- orthorhombic W₂RhPt₃ in Pmn2₁, #31: r2SCAN atomic volume 15.0 Å^3/atom
- trigonal GaGeSe in P3m1, #156: r2SCAN+D4 atomic volume 24.1 Å^3/atom
- trigonal Sr₂BiCoTi₂O₉ in P-3m1, #164: r2SCAN+rVV10 atomic volume 11.3 Å^3/atom
- orthorhombic Fr₄SeCl₂ in Cmmm, #65: r2SCAN atomic volume 54.2 Å^3/atom
- monoclinic CaDy₃WMn₃B₁₆ in Pm, #6: r2SCAN atomic volume 9.8 Å^3/atom
- tetragonal Zr₂NiOsSb₂ in P-4m2, #115: r2SCAN atomic volume 20.2 Å^3/atom
- tetragonal CuHgZnGaTe₄ in I-4, #82: r2SCAN atomic volume 29.5 Å^3/atom
- hexagonal PaC in P6₃/mmc, #194: r2SCAN atomic volume 16.1 Å^3/atom
- cubic ScNiZnSn in F-43m, #216: PBEsol atomic volume 16.0 Å^3/atom
- rhombohedral ZnInNS in R3m, #160: r2SCAN+rVV10 atomic volume 17.2 Å^3/atom
- Pb4Lu2O7 in Iba2: r2SCANh atomic volume 18.8 Å^3/atom
- LiTb2Ni6Al7Si2 in Cmmm: r2SCAN atomic volume 14.8 Å^3/atom
- triclinic MgMo₂S₄ in P-1, #2: HSE06 atomic volume 17.1 Å^3/atom
- Ta2Nb2In in I4/mmm: r2SCAN atomic volume 18.7 Å^3/atom
- rhombohedral NiCu₁₁Al₈ in R-3m, #166: r2SCAN atomic volume 12.5 Å^3/atom
- cubic BaTa₂O₆ in Fm-3m, #225: r2SCAN atomic volume 14.1 Å^3/atom
- NiSi4P3 in R3m: r2SCAN atomic volume 17.8 Å^3/atom
- Sr2Ca2Dy2NiAl2O11 in C2/m: r2SCAN atomic volume 12.1 Å^3/atom
- tetragonal ZnGa₂SnAs₄ in I-4, #82: r2SCAN+rVV10 atomic volume 23.7 Å^3/atom
- cubic Ag₃Ge₅As₆ in I-43m, #217: r2SCAN atomic volume 22.1 Å^3/atom
- monoclinic Pb₄MgSeS₄ in C2/m, #12: r2SCAN+rVV10 atomic volume 25.1 Å^3/atom
- Mn2W3O8 in P63mc: r2SCAN+U atomic volume 11.7 Å^3/atom
- rhombohedral Ag₂TaNbO₆ in R3, #146: r2SCAN+rVV10 atomic volume 12.1 Å^3/atom
- Na2Ca3Br6Cl2 in R-3m: r2SCAN+rVV10 atomic volume 31.6 Å^3/atom
- rhombohedral Ba₂HfTa₂O₆(BO₃)₂ in R-3, #148: r2SCANh atomic volume 14.0 Å^3/atom
- tetragonal ScAsSe in P4/nmm, #129: r2SCAN atomic volume 19.6 Å^3/atom
- orthorhombic MgPt₃O₆ in Cmmm, #65: r2SCAN atomic volume 11.2 Å^3/atom
- orthorhombic BiTiVO₆ in P2₁2₁2, #18: r2SCAN atomic volume 12.1 Å^3/atom
- monoclinic Zr₂RuGe₂ in C2/m, #12: r2SCAN atomic volume 17.8 Å^3/atom
- cubic V₆SiAs in Pm-3, #200: r2SCAN+rVV10 atomic volume 12.8 Å^3/atom
- tetragonal TaVO₄ in I4₁/a, #88: r2SCAN+U atomic volume 11.1 Å^3/atom
- orthorhombic HfTi₂N in Cmmm, #65: r2SCAN atomic volume 14.8 Å^3/atom